Computed values

rhombohedral InGa$_{4}$Al$_{2}$Sb$_{7}$ [R3m, no. 160]; MS-B86bl (remark: doubtful: it includes the strain energy of another functional's geometry); E$_{form}$ -0.13 eV per atom
trigonal CrIrGa [P3m1, no. 156]; MS2 (remark: doubtful: it includes the strain energy of another functional's geometry); E$_{form}$ -0.19 eV per atom